Simulation summary

Mg₃Zn₁₁ (Immm) was studied in r2SCAN meta-GGA, where its volume-normalized absorption cross section of a small nanosphere in water (400–700 nm) equals 6.8 μm²/μm³ and its volume-normalized absorption cross section of a small nanosphere in water (700–1350 nm) equals 2.1 μm²/μm³.